Computed values

HSE06 gives krypton dichloride (KrCl2) [Ibam] a computed E_gap of 3.81 eV. r2SCAN gives SrI2F [P4/nmm] a photon-energy span of the optically clear window above the lowest-lying plasmon mode of 2.62 eV, a hyperbolic bandwidth of 2.47 eV, a C* (CIE L*C*h) of 25, a color coordinate L* of 83, a colour coordinate a* of -8 and a b* of 23.